{"formula": "CsCuTiSe3", "sg": "P21/m", "xc": "BEEF-vdW", "strong-absorption edge at α = 10 × 10⁴ cm⁻¹ [eV]": 1.134, "R at 589 nm [%]": 31.96, "refractive index at a wavelength of 589 nm": 2.580, "optical constant k at λ = 589 nm": 1.534, "refractive index at a wavelength of 193 nm": 1.578, "optical constant k at λ = 193 nm": 1.372}
{"formula": "monoclinic ordered Hf0.25Zr0.75O2", "sg": "Pm", "xc": "rMS-RPBEl", "strong-absorption edge at α = 10 × 10⁴ cm⁻¹ [eV]": 4.917, "R at 589 nm [%]": 18.14, "refractive index at a wavelength of 589 nm": 2.484, "optical constant k at λ = 589 nm": 0.000, "refractive index at a wavelength of 193 nm": 3.284, "optical constant k at λ = 193 nm": 1.148}
{"formula": "Be8Se5O3", "sg": "Cm", "xc": "DFT-r2SCAN", "strong-absorption edge at α = 10 × 10⁴ cm⁻¹ [eV]": 4.463, "R at 589 nm [%]": 17.47, "refractive index at a wavelength of 589 nm": 2.436, "optical constant k at λ = 589 nm": 0.000, "refractive index at a wavelength of 193 nm": 3.079, "optical constant k at λ = 193 nm": 1.319}
{"formula": "SiN", "sg": "Pnnm", "xc": "r²SCAN0", "strong-absorption edge at α = 10 × 10⁴ cm⁻¹ [eV]": 5.156, "R at 589 nm [%]": 12.41, "refractive index at a wavelength of 589 nm": 2.088, "optical constant k at λ = 589 nm": 0.000, "refractive index at a wavelength of 193 nm": 2.533, "optical constant k at λ = 193 nm": 1.005, "experiment": "SiN (phase not stated): refractive index = 2.2 (at 1550 nm, LPCVD film, nominal composition)"}
{"formula": "tetragonal ordered Cd0.2Mg0.8O", "sg": "I-4", "xc": "DFT-HSE06", "strong-absorption edge at α = 10 × 10⁴ cm⁻¹ [eV]": 4.346, "R at 589 nm [%]": 7.326, "refractive index at a wavelength of 589 nm": 1.742, "optical constant k at λ = 589 nm": 0.000, "refractive index at a wavelength of 193 nm": 1.826, "optical constant k at λ = 193 nm": 0.477}
{"formula": "orthorhombic rubidium cesium gold arsenide (RbCsAu4As2)", "sg": "F222", "xc": "revPBE0", "strong-absorption edge at α = 10 × 10⁴ cm⁻¹ [eV]": 2.497, "R at 589 nm [%]": 30.26, "optical constant k at λ = 589 nm": 0.001, "refractive index at a wavelength of 193 nm": 1.335, "optical constant k at λ = 193 nm": 1.301}
{"formula": "ZrMoWO8", "sg": "Cm", "xc": "HSEsol", "strong-absorption edge at α = 10 × 10⁴ cm⁻¹ [eV]": 4.569, "R at 589 nm [%]": 12.54, "refractive index at a wavelength of 589 nm": 2.097, "optical constant k at λ = 589 nm": 0.000, "refractive index at a wavelength of 193 nm": 2.035, "optical constant k at λ = 193 nm": 1.136}
{"formula": "InGaTe3", "sg": "Cmc21", "xc": "BEEF-vdW", "strong-absorption edge at α = 10 × 10⁴ cm⁻¹ [eV]": 1.376, "R at 589 nm [%]": 40.96, "refractive index at a wavelength of 589 nm": 3.906, "optical constant k at λ = 589 nm": 1.547, "refractive index at a wavelength of 193 nm": 1.067}
{"formula": "triclinic bismuth oxide (Bi4O7)", "sg": "P-1", "xc": "DFT-HSE06", "strong-absorption edge at α = 10 × 10⁴ cm⁻¹ [eV]": 2.943, "R at 589 nm [%]": 19.45, "refractive index at a wavelength of 589 nm": 2.578, "optical constant k at λ = 589 nm": 0.001, "refractive index at a wavelength of 193 nm": 2.481, "optical constant k at λ = 193 nm": 1.407}
{"formula": "Sr4SnS5", "sg": "I4/m", "xc": "DFT-PBEsol", "strong-absorption edge at α = 10 × 10⁴ cm⁻¹ [eV]": 1.576, "refractive index at a wavelength of 193 nm": 1.895, "optical constant k at λ = 193 nm": 1.439}
{"formula": "Bi2SiO5", "sg": "Cmc21", "xc": "evGW@r²SCAN", "strong-absorption edge at α = 10 × 10⁴ cm⁻¹ [eV]": 5.758, "R at 589 nm [%]": 12.53, "refractive index at a wavelength of 589 nm": 2.096, "optical constant k at λ = 589 nm": 0.000, "refractive index at a wavelength of 193 nm": 3.179, "optical constant k at λ = 193 nm": 1.245}
{"formula": "monoclinic Cs1 Hg2 Se2 Te2 Tl1", "sg": "C2", "xc": "DFT-HSE06", "strong-absorption edge at α = 10 × 10⁴ cm⁻¹ [eV]": 2.371, "R at 589 nm [%]": 26.62, "refractive index at a wavelength of 589 nm": 3.131, "optical constant k at λ = 589 nm": 0.046, "refractive index at a wavelength of 193 nm": 1.742, "optical constant k at λ = 193 nm": 1.497}
{"formula": "PbTa2V2O11", "sg": "R-3m", "xc": "OFR2", "strong-absorption edge at α = 10 × 10⁴ cm⁻¹ [eV]": 3.323, "R at 589 nm [%]": 18.15, "refractive index at a wavelength of 589 nm": 2.484, "optical constant k at λ = 589 nm": 0.000, "refractive index at a wavelength of 193 nm": 1.849, "optical constant k at λ = 193 nm": 1.474}
{"formula": "tetragonal B2 Ba2 N6 Pb3 Sr1", "sg": "I4mm", "xc": "DFT-r2SCAN", "strong-absorption edge at α = 10 × 10⁴ cm⁻¹ [eV]": 2.006, "R at 589 nm [%]": 30.45, "refractive index at a wavelength of 589 nm": 3.376, "optical constant k at λ = 589 nm": 0.515, "refractive index at a wavelength of 193 nm": 1.466, "optical constant k at λ = 193 nm": 1.158}
{"formula": "rhombohedral cesium osmium fluoride (CsOsF6)", "sg": "R-3m", "xc": "DFT-HSE06", "strong-absorption edge at α = 10 × 10⁴ cm⁻¹ [eV]": 6.253, "R at 589 nm [%]": 4.965, "refractive index at a wavelength of 589 nm": 1.573, "optical constant k at λ = 589 nm": 0.000, "refractive index at a wavelength of 193 nm": 2.749, "optical constant k at λ = 193 nm": 0.693}
{"formula": "orthorhombic Cd1 Cu2 Ge1 S2 Se2", "sg": "Fmm2", "xc": "DFT-PBEsol", "strong-absorption edge at α = 10 × 10⁴ cm⁻¹ [eV]": 1.258, "R at 589 nm [%]": 26.15, "refractive index at a wavelength of 589 nm": 2.815, "optical constant k at λ = 589 nm": 0.833, "refractive index at a wavelength of 193 nm": 2.028, "optical constant k at λ = 193 nm": 1.905}
{"formula": "rhombohedral Al3 Ba2 H3 Ra1 Si3", "sg": "R3", "xc": "HLE17", "strong-absorption edge at α = 10 × 10⁴ cm⁻¹ [eV]": 1.875, "R at 589 nm [%]": 40.76, "refractive index at a wavelength of 589 nm": 4.282, "optical constant k at λ = 589 nm": 1.008, "refractive index at a wavelength of 193 nm": 0.907, "optical constant k at λ = 193 nm": 1.677}
{"formula": "monoclinic As2 Ba2 Ge1", "sg": "P2_1/c", "xc": "HSEsol", "strong-absorption edge at α = 10 × 10⁴ cm⁻¹ [eV]": 1.636, "R at 589 nm [%]": 35.48, "refractive index at a wavelength of 589 nm": 3.675, "optical constant k at λ = 589 nm": 0.963, "refractive index at a wavelength of 193 nm": 1.508, "optical constant k at λ = 193 nm": 1.982}
{"formula": "monoclinic Be2 Cu4 Ge1 S8 Sn1", "sg": "C2", "xc": "DFT-PBEsol", "remark": "doubtful: it relaxed to a cell whose proportions differ from the given one's by over 8%", "strong-absorption edge at α = 10 × 10⁴ cm⁻¹ [eV]": 1.499, "R at 589 nm [%]": 25.29, "refractive index at a wavelength of 589 nm": 2.678, "optical constant k at λ = 589 nm": 0.901, "refractive index at a wavelength of 193 nm": 2.485, "optical constant k at λ = 193 nm": 1.658}
{"formula": "Sc4Ta3NbO16", "sg": "C2", "xc": "DFT-HSE06", "strong-absorption edge at α = 10 × 10⁴ cm⁻¹ [eV]": 5.473, "R at 589 nm [%]": 13.40, "refractive index at a wavelength of 589 nm": 2.155, "optical constant k at λ = 589 nm": 0.000, "refractive index at a wavelength of 193 nm": 3.017, "optical constant k at λ = 193 nm": 0.924}
{"formula": "orthorhombic H1 K1 S1", "sg": "Pmc2_1", "xc": "evGW0@r²SCAN", "strong-absorption edge at α = 10 × 10⁴ cm⁻¹ [eV]": 7.127, "R at 589 nm [%]": 3.867, "refractive index at a wavelength of 589 nm": 1.490, "optical constant k at λ = 589 nm": 0.000, "refractive index at a wavelength of 193 nm": 1.766, "optical constant k at λ = 193 nm": 0.110}
{"formula": "monoclinic Mg3 S1 Se3 Sn1", "sg": "Cm", "xc": "DFT-HSE06", "strong-absorption edge at α = 10 × 10⁴ cm⁻¹ [eV]": 2.707, "R at 589 nm [%]": 27.29, "refractive index at a wavelength of 589 nm": 3.188, "optical constant k at λ = 589 nm": 0.000, "refractive index at a wavelength of 193 nm": 1.821, "optical constant k at λ = 193 nm": 1.995}
{"formula": "ramsdellite TiO2", "sg": "Pnma", "xc": "mBJ", "strong-absorption edge at α = 10 × 10⁴ cm⁻¹ [eV]": 3.923, "R at 589 nm [%]": 16.83, "refractive index at a wavelength of 589 nm": 2.391, "optical constant k at λ = 589 nm": 0.000, "refractive index at a wavelength of 193 nm": 2.312, "optical constant k at λ = 193 nm": 1.480, "experiment": "TiO2 (anatase, I41/amd): refractive index = 2.52 (mean index)"}
{"formula": "BiSb3O2S4", "sg": "Cm", "xc": "GW (G₀W₀@r²SCAN)", "strong-absorption edge at α = 10 × 10⁴ cm⁻¹ [eV]": 2.375, "R at 589 nm [%]": 33.29, "refractive index at a wavelength of 589 nm": 3.711, "optical constant k at λ = 589 nm": 0.240, "refractive index at a wavelength of 193 nm": 1.529, "optical constant k at λ = 193 nm": 2.187}
{"formula": "monoclinic thallium copper titanium selenide (TlCuTiSe3)", "sg": "P2_1/m", "xc": "DFT-PBEsol", "strong-absorption edge at α = 10 × 10⁴ cm⁻¹ [eV]": 1.179, "R at 589 nm [%]": 43.86, "refractive index at a wavelength of 589 nm": 3.842, "optical constant k at λ = 589 nm": 1.982, "refractive index at a wavelength of 193 nm": 1.438, "optical constant k at λ = 193 nm": 1.909}
{"formula": "monoclinic Cs1 Cu2 Se6 Ti2 Tl1", "sg": "Pm", "xc": "DFT-HSE06", "strong-absorption edge at α = 10 × 10⁴ cm⁻¹ [eV]": 1.795, "R at 589 nm [%]": 35.37, "refractive index at a wavelength of 589 nm": 3.624, "optical constant k at λ = 589 nm": 1.023, "refractive index at a wavelength of 193 nm": 1.870, "optical constant k at λ = 193 nm": 1.528}
{"formula": "orthorhombic sodium lithium bismuth oxide (Na2LiBiO4)", "sg": "Fmmm", "xc": "DFT-PBEsol", "remark": "doubtful: it relaxed to a cell whose proportions differ from the given one's by over 8%", "strong-absorption edge at α = 10 × 10⁴ cm⁻¹ [eV]": 2.234, "R at 589 nm [%]": 18.04, "refractive index at a wavelength of 589 nm": 2.394, "optical constant k at λ = 589 nm": 0.406, "refractive index at a wavelength of 193 nm": 1.829, "optical constant k at λ = 193 nm": 1.211}
{"formula": "triclinic H4 K1 Na3 S4", "sg": "P1", "xc": "DFT-r2SCAN", "strong-absorption edge at α = 10 × 10⁴ cm⁻¹ [eV]": 5.587, "R at 589 nm [%]": 6.421, "refractive index at a wavelength of 589 nm": 1.679, "optical constant k at λ = 589 nm": 0.000, "refractive index at a wavelength of 193 nm": 2.151, "optical constant k at λ = 193 nm": 0.559}
{"formula": "triclinic indium hafnium oxide (In4Hf3O12)", "sg": "P1", "xc": "DFT-r2SCAN", "strong-absorption edge at α = 10 × 10⁴ cm⁻¹ [eV]": 4.583, "R at 589 nm [%]": 12.83, "refractive index at a wavelength of 589 nm": 2.116, "optical constant k at λ = 589 nm": 0.000, "refractive index at a wavelength of 193 nm": 2.446, "optical constant k at λ = 193 nm": 0.793}
{"formula": "Ba2Lu2CuAgS6", "sg": "Amm2", "xc": "DFT-r2SCAN", "strong-absorption edge at α = 10 × 10⁴ cm⁻¹ [eV]": 3.434, "R at 589 nm [%]": 22.02, "refractive index at a wavelength of 589 nm": 2.768, "optical constant k at λ = 589 nm": 0.038, "refractive index at a wavelength of 193 nm": 2.253, "optical constant k at λ = 193 nm": 1.514}
{"formula": "rhombohedral Cu1 La1 O1 S1", "sg": "R3m", "xc": "PBEsol0", "strong-absorption edge at α = 10 × 10⁴ cm⁻¹ [eV]": 4.453, "R at 589 nm [%]": 15.22, "refractive index at a wavelength of 589 nm": 2.280, "optical constant k at λ = 589 nm": 0.000, "refractive index at a wavelength of 193 nm": 2.119, "optical constant k at λ = 193 nm": 1.190}
{"formula": "triclinic Mg4 S1 Se4 Zn1", "sg": "P1", "xc": "DFT-HSE06", "strong-absorption edge at α = 10 × 10⁴ cm⁻¹ [eV]": 4.845, "R at 589 nm [%]": 13.71, "refractive index at a wavelength of 589 nm": 2.176, "optical constant k at λ = 589 nm": 0.000, "refractive index at a wavelength of 193 nm": 3.001, "optical constant k at λ = 193 nm": 1.676}